Calculated properties

Au1 In1 S2 (space group P42/m, no. 84) | r2SCAN (remark: doubtful: it relaxed to a cell whose proportions differ from the given one's by over 8%) | volume 29.8 Å³ per atom
Li4 Lu1 (space group I4/m, no. 87) | PBEsol | elastic constant C33 35.62 GPa | elastic constant C44 14.18 GPa | Poisson's ratio (Hill average) 0.286 | longitudinal speed of sound in a polycrystal 3.267 km/s | transverse speed of sound in a polycrystal 1.790 km/s | elastic Debye temperature 215.4 K
La1 Ru1 Si1 Sn1 (space group P21/m, no. 11), with the lattice vectors of LaRuGeSi | PBEsol | bulk modulus 168 GPa
Ni2Se3 (space group R-3m), at 4.5 GPa | r2SCAN+rVV10 | lattice constant a 3.516 Å | lattice constant c 45.81 Å | density 7.199 g/cm³ | mean distance to the nearest neighbour 2.328 Å | mean distance from the Se site to its 3 nearest neighbours 2.335 Å
Co1 Ni5 (space group P-62m, no. 189), (0001) plane strained biaxially by +1% | CHGNet 0.3.0 (machine-learned potential) | energy relative to the unstrained cell 2.241 meV/atom | mean in-plane stress, positive in tension 3.273 GPa
NbTaCu2Al4 (space group C2) | HSE06 | energy of formation -0.15 eV per atom
Bi1 Cl1 S1 (space group Pnma, no. 62), with the lattice vectors of BiSBr | rev-vdW-DF2 | hole mass (harmonic mean over directions) 0.922 m_e
Br1 Cl1 Ga2 O2 (space group Pmm2, no. 25) | DD-PBE0 | calculated smallest direct gap 4.992 eV
Ti2PtS6 (space group P-3m1) | rev-vdW-DF2 | volume 18.9 Å³ per atom
Al1 Cu2 Ga1 Te4 (space group Pc, no. 7) | HSE06 | volume 27.7 Å³ per atom
Au1 S2 Sr1 (space group R-3m, no. 166) | MACE-MPA-0 (machine-learned potential) (remark: doubtful: the cell's symmetry or starting geometry may have kept it from a lower structure) | volume 35.1 Å³ per atom
Ga1 N6 Sc2 Y3 (space group Pmm2, no. 25) | HSE06 | volume 12.7 Å³ per atom